aluminium nitride, magnesium–titanium defect pair (Mg_Al–Ti_Al), charge +1, spin 1/2, about Cs symmetry, nucleus: Al with 4 N at 1.87 to 1.91 Å, 1.91 Å from the atom with the most spin, mean of 2 alike | PBEsol on HSE06 geometries | ²⁷Al quadrupolar coupling constant: 4.59 MHz | N↑ − N↓ in the atom's Voronoi cell: 0.000 electrons